{"formula": "Hf2N6VZr3", "sg": "C2, no. 5", "case": "+3% uniaxial strain parallel to [010]", "xc": "PBEsol", "average volume per atom [Å3/atom]": 11}
{"formula": "O9Pb3SnTi2", "sg": "P4mm, no. 99", "case": "under biaxial strain of -2.4% in the (001) plane, other dimensions fixed", "xc": "r2SCAN", "strain energy per atom [meV atom⁻¹]": 20.05, "direction-averaged in-plane stress σ_ip (positive for tension) [GPa]": -10.43}
{"formula": "Ge2S5Sc2", "sg": "P-3m1, no. 164", "xc": "LDA", "remark": "without LO-TO splitting", "highest optical phonon frequency at Γ [cm⁻¹]": 363}
{"formula": "Ba2HfO4", "sg": "I4/mmm", "case": "at 12 GPa", "xc": "PBEsol", "calculated band gap [eV]": 3.3}
{"formula": "NiSi4Ti3", "sg": "Pm, no. 6", "case": "-1.5% uniaxial strain parallel to [001]", "xc": "MACE-MPA-0 (machine-learned potential)", "strain energy per atom [meV atom⁻¹]": 0.922, "axial stress under uniaxial loading (tensile positive) [GPa]": -1.374}
{"formula": "Co3Fe4Pt", "sg": "P4/mmm, no. 123", "xc": "PET-OMat-S (machine-learned potential)", "average volume per atom [Å3/atom]": 12}
{"formula": "BaCuO4Sn", "sg": "I4mm, no. 107", "xc": "PBEsol", "remark": "doubtful", "near-Fermi-level density of states (DOS, window half-width ≈ 0.2 eV) [states/eV per atom]": 0.144}
{"formula": "GaTiTaO6", "sg": "P42nm", "case": "at 5 GPa", "xc": "r²SCAN0", "calculated band gap [eV]": 4.6}
{"formula": "Al2B4N5Sb", "sg": "Cm, no. 8", "xc": "LDA", "remark": "doubtful: the cells may differ in a second way, such as a distortion that only some of them made, so their differences needn't come from the stated change", "near-Fermi-level density of states (DOS, window half-width ≈ 0.4 eV) [states/eV per atom]": 0.082}
{"formula": "Al2AsBSb2", "sg": "P3m1, no. 156", "xc": "PBE", "remark": "doubtful: the gap is so narrow that the bands may be crossed or inverted", "calculated band gap [eV]": 0.1}
{"formula": "GeO8SiZr2", "sg": "P-4m2, no. 115", "case": "(100) biaxial strain, ε = +1.5%", "xc": "rigid-ion Morse (force field)", "strain energy per atom [meV atom⁻¹]": 3.961, "direction-averaged in-plane stress σ_ip (positive for tension) [GPa]": 1.699}
{"formula": "GdFe10Si2", "sg": "Immm", "xc": "PBE+U", "calculated lowest unoccupied minus highest occupied band energy on the Brillouin-zone sampling grid (can exceed the band gap, 0 if smaller than 0.1 eV) [eV]": 0.00}
{"formula": "Bi3SbTe6", "case": "sheet, +3.2% biaxial strain in its plane", "xc": "r2SCAN", "remark": "doubtful", "EA [eV]": 4.8}
{"formula": "Cd3In2Pt3", "sg": "Pmm2, no. 25", "xc": "MACE-MPA-0 (machine-learned potential)", "remark": "without LO-TO splitting", "highest optical phonon frequency at Γ [cm⁻¹]": 174}
{"formula": "Fe2In5Zr4", "sg": "P2/m, no. 10", "xc": "PBE", "formation enthalpy [eV per atom]": -0.3}
{"formula": "BaCdOS", "sg": "Cmcm, no. 63", "xc": "r2SCAN", "electron effective mass m* [m0]": 0.26}
{"formula": "GeN4Pb2Si", "sg": "P3m1, no. 156", "xc": "LDA", "calculated min. direct gap [eV]": 1.458}
{"formula": "InKOSe", "sg": "Pmm2, no. 25", "case": "-1.2% uniaxial strain parallel to [100]", "xc": "PBEsol", "a-axis lattice constant [Å]": 3.541, "lattice parameter b [Å]": 4.175, "lattice parameter c [Å]": 6.866, "mass per unit volume [g/cm³]": 4.072, "nearest-neighbor distance averaged over all atoms [Å]": 2.352, "minimum distance from In to its nearest neighbors [Å]": 2.118}
{"formula": "CNNb2", "sg": "C2/m, no. 12", "xc": "PBE", "formation enthalpy [eV per atom]": -0.8}
{"formula": "spinel MnO4Rh2", "case": "(001) biaxial strain, ε = +1.2%", "xc": "CHGNet 0.3.0 (machine-learned potential)", "average volume per atom [Å3/atom]": 12}
{"formula": "Nb3TaN4", "sg": "Pm-3m", "xc": "WC", "remark": "doubtful", "near-Fermi-level density of states (DOS, window half-width ≈ 0.2 eV) [states/eV per atom]": 0.420}
{"formula": "Zn5S4Se", "sg": "R3m", "xc": "PBE", "orientationally averaged effective hole mass (harmonic average) [m0]": 0.390}
{"formula": "InGaAl4N6", "sg": "P3m1", "xc": "PBEsol", "calculated min. direct gap [eV]": 1.414}
{"formula": "H8Li3N4Na", "sg": "C2, no. 5", "xc": "r2SCAN", "electron effective mass m* [m0]": 0.53}